Computed values

Calculations on the Cu_{i} defect in wurtzite GaN (P6_3mc, hexagonal) (in its lowest form at each charge) with hybrid DFT (HSE06) (remark: not checked against measurements) yield a relaxation volume at charge +1, Fermi level at the top of the valence band of 10.9 Å³, a relaxation volume in charge state +1 with the Fermi level at the conduction band minimum of 17.0 Å³, a strain derivative of the defect formation energy, dE_f/dε, for biaxial tension in the (001) plane, q = +1, E_F at the VBM of -239 meV/% and a linear coefficient of E_f(ε) for uniaxial stress in the [100] direction, ε > 0 in tension, charge state +1, ε_F at the VBM of -81 meV/%. Calculations on the gas-phase reaction Rh(allyl)3 + H2 → Rh(allyl)2H + propene with ωB97M(2)//PBE0-D3(BJ) (remark: not checked against measurements; oxidative addition wasn't searched) yield a one-step barrier height in enthalpy at 298 K with respect to the free reactants of 112.6 kJ mol⁻¹.